crystal	symmetry	case	theory	result
CrNbCSi	R3m	-2.4% biaxial strain in the (0001) plane, other dimensions held	GGA-PBEsol	average nearest-neighbour interatomic distance 2.134 angstrom; shortest center-to-vertex distance in the C coordination polyhedron 1.920 angstrom; longest C–X distance (X = first-shell neighbor) 2.149 angstrom
Mn3Co3Ga2N2	Pmmm	-1% biaxial strain in the (100) plane	GGA-PBEsol	magnetic moment 0.18 μB/atom
GeSiO4	Cmmm	+1.6% uniaxial strain along [100], other dimensions held	HSE06@PBE	calculated minimum direct energy gap 4.871 eV
Ti4SiPd	#187	on the lattice of Ru4SiPd	WC	density of states N(E) averaged over approximately EF ± 0.2 eV 0.807 states/eV per atom